[r2SCAN+rVV10] ilmenite KSbO3: crystal density = 4.57 g cm⁻³, energy above the convex hull of competing phases = 12 meV per atom, energy of cohesion = 4.29 eV atom⁻¹
[DFT (PBE)] KO [P-62m]: E_form = -1.02 eV atom⁻¹; vs experiment: K2O2 (Cmce): formation enthalpy -494.1 kJ/mol (298.15 K)
[r2SCAN+U+rVV10] Ni2MnCl6 [C2/m]: magnetic moment per atom = 0.00 Bohr magnetons per atom
[DFT (r2SCAN)] V4C3 [C2/c]: K0 = 229 GPa